Relaxed structures from a DFT study of P on Sb's site at the Sb core of the 90° Shockley partial in GaSb (F-43m)

They can include metastable forms and reference structures, such as a clean host or a free molecule. Learned potentials proposed many of the starting structures, and made any amorphous part.

The host after the guest has left (288 Ga and 288 Sb atoms), relaxed in r2SCAN:
576
Lattice="21.2393 -21.3152 0.0118 23.7565 21.3152 -0.032 0 0 17.3492" pbc="T T T"
Sb 22.115 -18.204 0.019
Ga 24.591 -17.304 0.018
Sb 16.961 -14.644 0.01
Sb 24.48 -14.646 0.013
Ga 19.468 -13.754 0.015
Ga 26.947 -13.71 0.007
Sb 11.873 -11.112 0.019
Sb 19.434 -11.09 0.012
Sb 26.914 -11.068 0.004
Ga 21.942 -10.207 0.009
Sb 29.424 -7.555 -0.002
Sb 21.976 -7.547 0.012
Ga 16.974 -6.651 0.004
Ga 24.481 -6.654 0.007
Ga 31.915 -6.69 0.013
Ga 9.307 -6.623 0.017
Sb 9.216 -3.953 0.021
Sb 17.099 -3.987 0
Sb 24.598 -3.997 0.013
Sb 31.947 -4.048 0.006
Ga 4.155 -3.103 0.021
Ga 19.649 -3.112 0.007
Ga 27.103 -3.092 -0.003
Sb 20.004 -0.463 0.007
Sb 27.437 -0.449 -0.013
Ga 22.518 0.453 -0.006
Sb 30.424 3.041 -0.016
Sb 38.336 3.049 -0.001
Sb 22.856 3.102 0.002
Sb 15.519 3.233 0.003
Ga 33.033 3.857 0.022
Ga 25.384 4.001 0
Ga 40.827 4.011 -0.011
Ga 17.998 4.052 0.003
Sb 33.085 6.568 0.005
Sb 18.07 6.686 0.003
Sb 25.504 6.663 0.001
Ga 28.028 7.543 0.004
Ga 35.611 7.501 -0.015
Ga 20.555 7.564 -0.002
Sb 20.578 10.213 -0.002
Sb 28.066 10.21 -0.001
Ga 15.612 11.052 0.013
Ga 23.067 11.106 -0.007
Ga 30.584 11.092 0.005
Sb 15.585 13.686 0.038
Sb 23.028 13.763 -0.011
Sb 30.559 13.766 -0.007
Ga 18.058 14.581 -0.019
Ga 25.522 14.654 -0.011
Sb 25.415 17.314 -0.015
Ga 20.408 18.178 -0.015
Ga 34.45 -3.282 0.13
Sb 3.791 -0.443 0.108
Ga 8.598 0.437 0.083
Ga 1.257 0.455 0.051
Ga 14.946 0.673 0.34
Sb 34.922 -0.697 0.574
Ga 12.657 0.664 1.343
Sb 37.564 -0.647 1.899
Sb 13.227 -3.861 2.009
Sb 11.874 3.156 2.03
Sb 30.623 -11.092 2.147
Ga 13.171 -6.554 2.098
Ga 37.996 -3.252 2.148
Ga 15.853 -3.047 2.149
Sb 31.014 -0.473 2.098
Ga 26.215 0.462 2.145
Ga 7.029 4.061 2.127
Ga 14.289 4.146 2.136
Ga 9.414 7.595 2.104
Sb 18.378 -18.196 2.179
Ga 20.867 -17.294 2.187
Sb 20.741 -14.64 2.18
Sb 28.183 -14.614 2.157
Ga 15.64 -13.806 2.179
Ga 23.233 -13.754 2.178
Sb 15.641 -11.114 2.172
Sb 23.192 -11.097 2.175
Ga 33.125 -10.279 2.159
Ga 10.62 -10.17 2.189
Ga 18.163 -10.214 2.183
Ga 25.682 -10.197 2.176
Sb 33.111 -7.655 2.16
Sb 10.634 -7.469 2.18
Sb 18.203 -7.539 2.191
Sb 25.709 -7.545 2.174
Ga 35.592 -6.817 2.248
Ga 20.729 -6.662 2.183
Ga 28.204 -6.661 2.164
Sb 5.46 -3.967 2.198
Sb 20.854 -3.998 2.193
Sb 28.297 -4.007 2.164
Ga 23.379 -3.097 2.179
Ga 30.795 -3.135 2.18
Ga 7.969 -3.022 2.232
Sb 16.404 -0.429 2.247
Sb 23.681 -0.443 2.186
Ga 18.898 0.441 2.209
Ga 42.538 0.471 2.156
Sb 34.264 2.982 2.247
Sb 4.591 3.106 2.177
Sb 19.151 3.097 2.174
Sb 26.623 3.105 2.169
Ga 36.913 3.84 2.154
Ga 21.647 3.997 2.174
Ga 29.199 3.964 2.163
Sb 29.29 6.64 2.169
Sb 36.87 6.555 2.151
Sb 21.767 6.656 2.169
Sb 14.35 6.759 2.169
Ga 31.838 7.491 2.184
Ga 16.85 7.557 2.172
Ga 24.267 7.556 2.168
Sb 16.856 10.19 2.177
Sb 24.309 10.219 2.166
Sb 31.867 10.192 2.17
Ga 19.335 11.086 2.168
Ga 26.814 11.113 2.165
Sb 19.294 13.733 2.163
Sb 26.792 13.779 2.162
Ga 21.77 14.633 2.159
Ga 29.301 14.68 2.166
Sb 21.659 17.287 2.15
Ga 24.129 18.192 2.151
Sb 23.796 20.854 2.169
Sb 35.559 -4.192 2.319
Ga 5.089 0.462 2.261
Sb 7.677 -0.357 2.42
Ga 33.49 0.412 2.5
Sb 12.668 -0.376 3.875
Ga 12.074 -2.975 4.23
Sb 41.238 -0.466 4.246
Ga 38.66 0.436 4.179
Ga 10.672 4.108 4.231
Sb 16.958 -14.657 4.343
Sb 24.471 -14.652 4.348
Ga 19.467 -13.765 4.347
Ga 26.95 -13.764 4.342
Sb 19.437 -11.101 4.345
Sb 26.899 -11.116 4.34
Ga 14.386 -10.166 4.331
Ga 21.944 -10.216 4.344
Ga 29.382 -10.248 4.323
Sb 21.981 -7.555 4.345
Sb 29.374 -7.615 4.331
Sb 14.406 -7.47 4.306
Ga 31.876 -6.843 4.328
Ga 24.483 -6.655 4.341
Sb 31.867 -4.228 4.323
Sb 39.208 -4.063 4.344
Sb 24.601 -3.998 4.341
Ga 27.107 -3.105 4.332
Sb 27.37 -0.45 4.33
Ga 29.873 0.425 4.278
Ga 1.248 0.459 4.347
Sb 15.437 3.105 4.283
Sb 22.863 3.104 4.344
Sb 38.307 3.083 4.308
Sb 8.201 3.229 4.329
Ga 17.928 3.976 4.336
Ga 25.39 4.006 4.335
Ga 40.826 3.996 4.306
Sb 18.041 6.63 4.337
Sb 10.651 6.738 4.259
Sb 25.515 6.672 4.335
Ga 20.53 7.53 4.336
Ga 35.62 7.498 4.329
Ga 13.128 7.599 4.338
Ga 28.04 7.562 4.33
Sb 13.116 10.222 4.338
Sb 20.564 10.185 4.333
Sb 28.09 10.236 4.33
Ga 23.053 11.089 4.335
Ga 30.613 11.14 4.329
Sb 23.017 13.749 4.33
Sb 30.623 13.832 4.326
Ga 18.053 14.603 4.335
Ga 25.508 14.641 4.328
Sb 25.391 17.3 4.323
Ga 20.407 18.196 4.309
Sb 22.118 -18.203 4.356
Ga 24.595 -17.303 4.357
Sb 11.876 -11.113 4.352
Ga 16.95 -6.612 4.357
Ga 9.39 -6.504 4.358
Sb 17.04 -3.938 4.37
Sb 9.413 -3.791 4.362
Ga 4.122 -3.116 4.355
Ga 19.612 -3.09 4.36
Sb 3.759 -0.455 4.361
Sb 19.965 -0.441 4.44
Ga 15.152 0.431 4.4
Ga 22.506 0.453 4.387
Sb 30.425 3.053 4.359
Ga 33.049 3.883 4.427
Sb 33.084 6.584 4.385
Ga 15.623 11.025 4.354
Sb 15.605 13.65 4.378
Ga 34.289 -3.304 4.482
Ga 8.79 0.662 4.687
Sb 33.784 -0.707 4.948
Ga 11.071 0.651 5.697
Sb 31.179 -0.668 6.295
Sb 37.684 -0.497 6.419
Ga 42.464 0.448 6.445
Sb 11.822 3.142 6.379
Ga 9.422 7.58 6.448
Sb 18.344 -18.209 6.518
Ga 20.841 -17.312 6.522
Sb 20.726 -14.653 6.521
Sb 28.18 -14.607 6.526
Ga 15.692 -13.751 6.512
Ga 23.221 -13.768 6.519
Sb 15.667 -11.077 6.497
Sb 23.18 -11.109 6.517
Sb 30.625 -11.098 6.49
Ga 10.622 -10.174 6.521
Ga 18.186 -10.2 6.512
Ga 25.67 -10.216 6.507
Ga 33.116 -10.249 6.519
Sb 25.692 -7.565 6.511
Sb 33.104 -7.625 6.524
Sb 10.634 -7.475 6.524
Sb 18.224 -7.535 6.508
Ga 35.598 -6.812 6.547
Ga 20.747 -6.659 6.513
Ga 28.187 -6.703 6.505
Ga 13.167 -6.557 6.496
Sb 28.25 -4.058 6.508
Sb 5.435 -4 6.512
Sb 20.875 -3.999 6.512
Sb 13.215 -3.862 6.484
Ga 30.744 -3.267 6.481
Ga 37.951 -3.162 6.493
Ga 23.402 -3.1 6.515
Ga 7.932 -3.048 6.51
Sb 23.741 -0.451 6.531
Ga 26.251 0.471 6.521
Sb 4.589 3.119 6.516
Sb 19.124 3.089 6.514
Sb 26.616 3.117 6.511
Ga 14.306 4.009 6.47
Ga 21.636 3.984 6.509
Ga 29.172 3.996 6.502
Ga 37.027 3.974 6.517
Ga 7.039 4.072 6.525
Sb 21.76 6.648 6.507
Sb 36.942 6.647 6.496
Sb 14.328 6.66 6.49
Sb 29.28 6.665 6.506
Ga 16.823 7.511 6.504
Ga 24.265 7.544 6.504
Ga 31.817 7.543 6.522
Sb 16.851 10.149 6.514
Sb 24.305 10.207 6.502
Sb 31.858 10.225 6.506
Ga 19.328 11.064 6.499
Ga 26.812 11.094 6.5
Sb 19.297 13.714 6.494
Sb 26.781 13.76 6.495
Ga 21.765 14.643 6.493
Ga 29.287 14.652 6.49
Sb 21.654 17.303 6.486
Ga 24.127 18.206 6.489
Sb 23.787 20.868 6.477
Sb 35.562 -4.187 6.591
Ga 15.808 -3.009 6.562
Sb 7.341 -0.43 6.617
Ga 18.668 0.447 6.602
Ga 4.863 0.458 6.561
Sb 34.507 3.051 6.587
Sb 16.065 -0.348 6.747
Ga 35.228 0.467 6.796
Sb 11.067 -0.41 8.209
Sb 14.442 -7.516 8.643
Sb 39.198 -4.079 8.649
Ga 11.719 -3.006 8.558
Sb 27.549 -0.454 8.619
Ga 30.143 0.439 8.603
Ga 38.82 0.386 8.638
Sb 30.473 3.088 8.641
Ga 10.687 4.091 8.565
Sb 10.641 6.72 8.616
Sb 22.109 -18.206 8.692
Ga 24.587 -17.308 8.692
Sb 16.959 -14.649 8.688
Sb 24.476 -14.649 8.688
Ga 19.466 -13.756 8.692
Ga 26.944 -13.715 8.682
Sb 11.88 -11.102 8.694
Sb 19.435 -11.09 8.688
Sb 26.91 -11.073 8.68
Ga 14.4 -10.197 8.671
Ga 21.944 -10.206 8.686
Ga 29.402 -10.206 8.66
Sb 29.417 -7.563 8.675
Sb 21.981 -7.544 8.689
Ga 24.489 -6.652 8.686
Ga 31.91 -6.71 8.691
Ga 9.308 -6.623 8.693
Ga 16.979 -6.647 8.681
Sb 31.95 -4.069 8.686
Sb 9.217 -3.954 8.697
Sb 17.104 -3.983 8.678
Sb 24.614 -3.991 8.688
Ga 4.153 -3.103 8.694
Ga 19.656 -3.109 8.688
Ga 27.128 -3.095 8.685
Sb 20.017 -0.46 8.691
Sb 41.345 -0.469 8.652
Ga 1.237 0.451 8.707
Ga 22.538 0.45 8.69
Sb 38.328 3.039 8.674
Sb 8.264 3.116 8.665
Sb 22.859 3.101 8.681
Sb 15.518 3.234 8.68
Ga 33.073 3.918 8.704
Ga 25.387 4.001 8.683
Ga 40.819 4.001 8.668
Ga 17.997 4.054 8.681
Sb 33.094 6.609 8.674
Sb 18.069 6.687 8.681
Sb 25.506 6.663 8.678
Ga 28.03 7.539 8.682
Ga 35.627 7.515 8.667
Ga 13.127 7.566 8.655
Ga 20.553 7.567 8.674
Sb 13.117 10.196 8.665
Sb 20.576 10.215 8.674
Sb 28.067 10.208 8.675
Ga 15.618 11.02 8.677
Ga 23.065 11.109 8.668
Ga 30.584 11.094 8.682
Sb 15.598 13.646 8.691
Sb 23.026 13.766 8.663
Sb 30.559 13.768 8.669
Ga 18.052 14.593 8.653
Ga 25.52 14.656 8.663
Sb 25.412 17.316 8.656
Ga 20.4 18.186 8.656
Ga 34.45 -3.285 8.796
Sb 3.778 -0.444 8.774
Ga 8.599 0.436 8.759
Ga 14.942 0.674 9.017
Sb 34.904 -0.693 9.143
Ga 12.655 0.665 10.02
Sb 13.227 -3.861 10.685
Sb 37.51 -0.644 10.71
Sb 11.872 3.157 10.707
Sb 28.181 -14.614 10.834
Sb 15.645 -11.112 10.848
Sb 30.618 -11.089 10.827
Ga 33.114 -10.264 10.845
Ga 28.213 -6.654 10.846
Ga 13.171 -6.553 10.774
Ga 37.98 -3.249 10.835
Ga 15.853 -3.046 10.823
Ga 26.333 0.446 10.829
Ga 42.528 0.463 10.816
Sb 26.646 3.101 10.839
Ga 36.919 3.836 10.836
Ga 21.648 3.999 10.85
Ga 7.027 4.061 10.802
Ga 14.287 4.147 10.813
Sb 29.3 6.631 10.841
Sb 36.877 6.553 10.83
Sb 21.766 6.658 10.843
Sb 14.349 6.76 10.847
Ga 9.412 7.596 10.782
Ga 24.267 7.558 10.844
Sb 24.308 10.22 10.84
Sb 31.868 10.196 10.847
Ga 19.331 11.092 10.841
Ga 26.814 11.112 10.84
Sb 19.288 13.74 10.836
Sb 26.791 13.779 10.835
Ga 21.766 14.637 10.832
Ga 29.3 14.68 10.841
Sb 21.653 17.29 10.822
Ga 24.124 18.193 10.822
Sb 23.79 20.854 10.83
Sb 18.372 -18.201 10.858
Ga 20.859 -17.296 10.862
Sb 20.74 -14.641 10.857
Ga 15.643 -13.805 10.857
Ga 23.232 -13.753 10.854
Sb 23.195 -11.095 10.852
Ga 10.622 -10.171 10.867
Ga 18.166 -10.211 10.859
Ga 25.685 -10.194 10.853
Sb 33.099 -7.638 10.856
Sb 10.635 -7.469 10.856
Sb 18.21 -7.535 10.866
Sb 25.718 -7.541 10.853
Ga 35.601 -6.869 10.885
Ga 20.738 -6.657 10.86
Sb 35.577 -4.268 10.946
Sb 5.458 -3.967 10.872
Sb 20.871 -3.992 10.869
Sb 28.32 -4 10.854
Ga 23.403 -3.092 10.86
Ga 30.825 -3.137 10.87
Ga 7.967 -3.022 10.906
Sb 31.091 -0.483 10.874
Sb 16.403 -0.428 10.922
Sb 23.759 -0.443 10.855
Ga 18.896 0.444 10.884
Ga 5.082 0.461 10.928
Sb 34.27 3.005 10.903
Sb 4.589 3.106 10.851
Sb 19.151 3.101 10.851
Ga 29.22 3.95 10.853
Ga 31.844 7.497 10.867
Ga 16.849 7.559 10.85
Sb 16.855 10.191 10.857
Sb 7.672 -0.356 11.092
Ga 33.551 0.424 11.079
Sb 12.666 -0.377 12.55
Ga 12.071 -2.976 12.905
Ga 38.74 0.401 12.886
Ga 10.672 4.111 12.906
Sb 10.651 6.742 12.935
Sb 22.118 -18.2 13.029
Ga 24.596 -17.298 13.031
Sb 16.959 -14.662 13.02
Sb 24.477 -14.645 13.023
Ga 19.465 -13.765 13.023
Ga 26.956 -13.748 13.017
Sb 11.879 -11.117 13.029
Sb 19.439 -11.101 13.021
Sb 26.913 -11.098 13.017
Ga 14.386 -10.167 13.006
Ga 21.947 -10.213 13.02
Ga 29.396 -10.21 13.001
Sb 21.99 -7.552 13.021
Sb 29.409 -7.571 13.014
Sb 14.407 -7.47 12.981
Ga 31.898 -6.719 13.02
Ga 16.952 -6.612 13.031
Ga 24.493 -6.648 13.021
Ga 9.389 -6.505 13.033
Sb 39.213 -4.054 13.026
Sb 24.627 -3.992 13.021
Sb 17.043 -3.937 13.042
Sb 9.411 -3.791 13.036
Ga 4.12 -3.116 13.028
Ga 19.617 -3.088 13.029
Ga 27.137 -3.092 13.031
Sb 34.924 -0.693 12.992
Sb 3.759 -0.454 13.032
Sb 41.311 -0.458 12.958
Sb 27.482 -0.449 13.033
Ga 1.248 0.461 13.01
Ga 22.529 0.45 13.039
Sb 30.44 3.044 13.047
Sb 15.437 3.104 12.957
Sb 22.871 3.103 13.013
Sb 38.302 3.053 12.994
Sb 8.2 3.231 13.004
Ga 17.926 3.981 13.012
Ga 25.402 3.999 13.008
Ga 40.809 3.988 12.986
Sb 18.039 6.637 13.016
Sb 25.519 6.667 13.005
Ga 20.529 7.533 13.01
Ga 35.623 7.493 13.008
Ga 13.127 7.607 13.014
Ga 28.045 7.555 13.003
Sb 13.117 10.231 13.015
Sb 20.562 10.188 13.005
Sb 28.091 10.231 13.002
Ga 15.623 11.041 13.034
Ga 23.051 11.091 13.008
Ga 30.614 11.137 13.008
Sb 23.014 13.75 13.002
Sb 30.622 13.83 13.002
Ga 18.053 14.615 13.011
Ga 25.506 14.641 13.001
Sb 25.389 17.3 12.995
Ga 20.417 18.204 12.988
Sb 31.921 -4.089 13.056
Ga 34.39 -3.251 13.081
Sb 19.98 -0.44 13.102
Ga 15.149 0.431 13.073
Ga 33.045 3.874 13.099
Sb 33.091 6.578 13.06
Sb 15.601 13.665 13.055
Ga 30.036 0.383 13.155
Ga 8.787 0.663 13.361
Ga 11.069 0.651 14.371
Sb 37.704 -0.48 15.137
Ga 42.536 0.454 15.131
Sb 11.822 3.142 15.053
Ga 14.306 4.009 15.143
Ga 9.425 7.59 15.122
Sb 18.352 -18.209 15.193
Ga 20.845 -17.307 15.197
Sb 20.733 -14.647 15.196
Sb 28.183 -14.602 15.2
Ga 15.678 -13.766 15.185
Ga 23.228 -13.759 15.194
Sb 15.661 -11.088 15.171
Sb 23.191 -11.099 15.191
Sb 30.63 -11.086 15.163
Ga 10.621 -10.177 15.196
Ga 18.18 -10.206 15.186
Ga 25.681 -10.195 15.182
Ga 33.117 -10.224 15.19
Sb 33.111 -7.596 15.194
Sb 10.633 -7.477 15.198
Sb 18.221 -7.539 15.182
Sb 25.715 -7.542 15.189
Ga 35.601 -6.771 15.228
Ga 20.744 -6.661 15.185
Ga 28.211 -6.652 15.183
Ga 13.165 -6.558 15.169
Sb 5.433 -4 15.186
Sb 20.874 -4.001 15.182
Sb 28.32 -4.005 15.198
Sb 13.214 -3.863 15.157
Ga 23.401 -3.101 15.184
Ga 37.977 -3.133 15.181
Ga 7.93 -3.047 15.184
Ga 15.807 -3.01 15.233
Ga 30.785 -3.029 15.198
Sb 23.738 -0.452 15.192
Sb 31.477 -0.493 15.19
Ga 4.86 0.459 15.235
Ga 26.249 0.462 15.176
Sb 4.59 3.122 15.189
Sb 19.126 3.088 15.185
Sb 26.623 3.111 15.184
Ga 36.992 3.931 15.187
Ga 21.639 3.983 15.176
Ga 29.181 3.996 15.185
Ga 7.04 4.076 15.199
Sb 21.761 6.647 15.178
Sb 36.929 6.616 15.175
Sb 14.329 6.659 15.162
Sb 29.28 6.663 15.182
Ga 16.82 7.524 15.184
Ga 24.267 7.542 15.174
Ga 31.821 7.528 15.201
Sb 16.845 10.166 15.198
Sb 24.305 10.205 15.173
Sb 31.86 10.215 15.183
Ga 19.328 11.064 15.174
Ga 26.812 11.093 15.171
Sb 19.297 13.711 15.166
Sb 26.78 13.759 15.167
Ga 21.766 14.641 15.17
Ga 29.286 14.652 15.165
Sb 21.66 17.298 15.161
Ga 24.133 18.204 15.167
Sb 23.834 20.87 15.165
Sb 35.576 -4.147 15.255
Sb 7.339 -0.429 15.29
Ga 18.67 0.447 15.263
Sb 34.467 2.99 15.254
Sb 16.067 -0.349 15.416
Ga 35.091 0.36 15.404
Sb 11.066 -0.41 16.882
Ga 11.719 -3.007 17.231
Ga 29.988 0.385 17.167
Ga 10.688 4.092 17.238
Ga 14.394 -10.204 17.343
Ga 29.406 -10.198 17.332
Sb 14.438 -7.522 17.316
Sb 39.209 -4.096 17.321
Sb 41.41 -0.47 17.328
Ga 38.928 0.428 17.256
Sb 8.264 3.116 17.338
Sb 10.643 6.721 17.288
Ga 13.131 7.566 17.324
Sb 13.121 10.196 17.327
